Simulation summary

Task: estimate the HSE06 result for ordered GaSe0.5S2.5 (space group P1, #1).
Answer: calculated E_gap 2.0 eV

Task: estimate the an optimally tuned hybrid with spin-orbit coupling result for Y2Ti3O9 (space group Pnma, #62).
Answer: calculated E_gap 4.2 eV

Q: What does G0W0 with spin-orbit coupling give for AlSiTe (space group R-3m, #166)?
A: The calculated E_gap is 1.7 eV.

Q: What does HSE06 give for CsCuZrSe3 (space group Cmcm)?
A: The calculated E_gap is 1.0 eV.

Task: estimate the vdW-DF-cx result for Ca17PbGa18Se18S27 (space group P3m1, #156).
Answer: calculated E_gap 0.6 eV

Task: estimate the HSE06 result for inverse trirutile V2WO6.
Answer: calculated E_gap 2.2 eV

Q: What does HSE06 give for ZnIn2TeS3 (space group P3m1, #156)?
A: The calculated E_gap is 0.0 eV.

Q: What does r2SCAN give for Li3Pd5 (space group Cmmm, #65)?
A: The calculated E_gap is 0.0 eV.

Q: What does HSE06 give for Ba2Zr7O16 (space group R-3, #148)?
A: The calculated E_gap is 5.5 eV.

Task: estimate the PBEsol result for Ti6N5 (space group C2/m, #12).
Answer: calculated E_gap 0.0 eV

Q: What does HSE06 give for CrN2 (space group P63/mmc)?
A: The calculated E_gap is 0.7 eV.

Q: What does G0W0 with spin-orbit coupling give for Na4WO5 (space group P-1, #2)?
A: The calculated E_gap is 5.9 eV.